Simulation summary

* clean Si(001)-(2×1) apart from the reaction site, reaction H* + H* → H2(g) (recombinative desorption) at neighbouring atoms of two dimers in one row (Si-H and Si-H), surface cell area 2.36 nm²: RPBE//r²SCAN+rVV10 (remark: r2SCAN+rVV10 missed its lab check on barriers; a bare dimer is flat rather than buckled in some state; the reference surface relaxed to a lower form) activation energy barrier (Ea) 2.06 eV, barrier for the back reaction of the adsorbed products 0.15 eV
* hydroxylated (101) surface of α-cristobalite SiO2, 4.9 OH nm⁻², all single silanols, reaction O-SiH3* + N2H4 → O-SiH2(NHNH2)* + H2 (co-reactant's ligand exchange; following O-H* + SiH3(NiPr2) → O-SiH3* + HNiPr2; the grafted Si is bonded to one O of the surface), surface cell area 1.63 nm²: ωB97M-V//r²SCAN+rVV10 with a CCSD(T) cluster correction (remark: r2SCAN+rVV10 missed its lab check on barriers; a higher saddle may lie on the way) forward reaction barrier from the adsorbed state 1.61 eV, transition state energy with respect to the isolated reactants 0.75 eV, barrier for the back reaction of the adsorbed products 1.66 eV